Simulation summary

With HISS+SOC, we obtain for KLi2Sb (#59) a calculated band gap of 1.67 eV.

Calculations on MgYRh (#189) with hybrid DFT (HSE06) yield a calculated band gap of 0.00 eV.

With DFT (PBEsol), we obtain for ZrPd2Cu (Pmmn) a lowest optical phonon at the zone centre (negative if imaginary) of 92.53 cm⁻¹.

Calculations on Au(Nb) in AlB2-type NbB2 (substituted fraction x = 1/8) with WC (remark: doubtful: it includes the strain energy of another functional's geometry) yield a substitution energy of 5.78 eV.

Calculations on S substituting for Sb in SbAs3Te6 (P21/m) (1 in 4) with rVV10 yield a substitution energy of 0.96 eV.

Calculations on Ta3W5 (#155) with EAM (force field) yield a bulk modulus of 224 GPa.

With PET-OMat-S (machine-learned potential), we obtain for Fe7Si (#139) a shear modulus (Hill average) of 82.93 GPa, a Young's modulus (Hill average) of 211.3 GPa, an elastic constant C11 of 289.1 GPa, an elastic constant C12 of 47.63 GPa, an elastic constant C13 of 126.7 GPa and an elastic constant C33 of 223.6 GPa.

With DFT (r2SCAN), we obtain for the (100) surface of IrRhNi2 (#119) (3.6-Å-thick slab) a work function of 5.18 eV.